First-principles data

Calculations on Mg3Hg4Se2Te5 (space group R3m) (uniaxial strain ε = -0.8% along [0001]) with HSE06 hybrid DFT yield a mean atomic volume of 32.4 A^3/atom.

With CHGNet 0.3.0+D3(BJ) (machine-learned potential), we obtain for CsRbWO4 (space group I-4) a mean atomic volume of 30.3 A^3/atom.

With r2SCAN meta-GGA, we obtain for BaCuZn2 (space group R-3m) a mean atomic volume of 23.5 A^3/atom.

Calculations on BaNa2GeSSe3 (space group P1) with PET-OMAD-S (machine-learned potential) yield a mean atomic volume of 25.3 A^3/atom.